First-principles data

formula & system & functional & result \\
\hline
isolated neutral V–Ir diatomic system & lowest-lying state found, taken as positive with the positive pole at Ir & scalar-relativistic r²SCAN & electric dipole moment at an internuclear distance of 0.3 Å -0.01 D; electric dipole moment at an internuclear distance of 0.35 Å 0.56 D; electric dipole moment at an internuclear distance of 0.4 Å -1.57 D; electric dipole moment at an internuclear distance of 0.45 Å 1.47 D; electric dipole moment at an internuclear distance of 0.5 Å -1.36 D; electric dipole moment at an internuclear distance of 0.6 Å -0.82 D \\
gaseous SiCl2(NMe3) & - & PBE0-D3(BJ) & dipole moment of the molecule, μ 6.05 D; HOMO level -6.20 eV; computed H-L gap 5.71 eV; E$_{ZPE}$ 334.0 kJ mol⁻¹; standard entropy S° at 298 K 401 J/(mol K); harmonic frequency of the strongest IR band 458 cm^-1 \\
an isolated pair of neutral Na and Au atoms & lowest electronic state found, positive if the Au end is positive & scalar-relativistic r²SCAN & electric dipole moment at an internuclear distance of 0.6 Å 0.05 D; electric dipole moment at an internuclear distance of 0.7 Å -2.26 D; electric dipole moment at an internuclear distance of 0.8 Å -1.51 D; electric dipole moment at an internuclear distance of 0.9 Å -0.84 D; electric dipole moment at an internuclear distance of 1 Å -0.67 D; electric dipole moment at an internuclear distance of 1.1 Å 0.19 D \\
gaseous CrCl & - & PBE0-D3(BJ) & dipole moment of the molecule, μ 5.22 D; HOMO level -6.07 eV; computed H-L gap 3.39 eV; E$_{ZPE}$ 2.4 kJ mol⁻¹; standard entropy S° at 298 K 251 J/(mol K); harmonic frequency of the strongest IR band 400 cm^-1 \\
gaseous PCl5 & name: phosphorus pentachloride & ωB97M-V without VV10//ωB97X-D3(BJ) & permanent dipole moment (PDM) 0.00 D; mean electronic polarisability at zero frequency 14.3 Å³ \\
gaseous TiI & name: titanium monoiodide & ωB97M-V without VV10//ωB97X-D3(BJ) & permanent dipole moment (PDM) 4.91 D \\
gaseous SiCpH3 & - & PBE0-D3(BJ) & dipole moment of the molecule, μ 0.35 D; HOMO level -6.50 eV; computed H-L gap 5.83 eV; E$_{ZPE}$ 284.3 kJ mol⁻¹; standard entropy S° at 298 K 328 J/(mol K); harmonic frequency of the strongest IR band 2208 cm^-1 \\
gaseous SiH3F & - & PBE0-D3(BJ) & static dipole moment 1.30 D; HOMO energy -9.79 eV; computed H-L gap 9.32 eV; ZPVE 71.4 kJ mol⁻¹; standard entropy S° at 298 K 239 J/(mol K) \\
gaseous IrH(SiHCl2)Cp & - & ωB97X-D3(BJ) & electric dipole magnitude 2.97 D \\
gaseous LaCp2(vinyl) & - & PBE0-D3(BJ) & dipole moment of the molecule, μ 2.44 D; HOMO level -6.24 eV; computed H-L gap 4.94 eV; E$_{ZPE}$ 542.0 kJ mol⁻¹; standard entropy S° at 298 K 494 J/(mol K); harmonic frequency of the strongest IR band 783 cm^-1 \\
isolated neutral K–Ca diatomic system & lowest-lying state found, taken as positive with the positive pole at Ca & scalar-relativistic r²SCAN & electric dipole moment at an internuclear distance of 1.8 Å -1.98 D; electric dipole moment at an internuclear distance of 2 Å -2.33 D; electric dipole moment at an internuclear distance of 2.2 Å -3.14 D; electric dipole moment at an internuclear distance of 2.4 Å -3.68 D; electric dipole moment at an internuclear distance of 2.6 Å -4.02 D; electric dipole moment at an internuclear distance of 2.8 Å -4.26 D \\
gaseous RhH(C2H4)2(acac)Cl & acac: acetylacetonate & ωB97X-D3(BJ) & electric dipole magnitude 5.26 D \\